[optB88-vdW] TaVPt8 (Cmmm) (remark: doubtful: the k-mesh, or the interpolation on it, may be too coarse): DOS within ~0.2 eV of EF = 1.168 states/eV per atom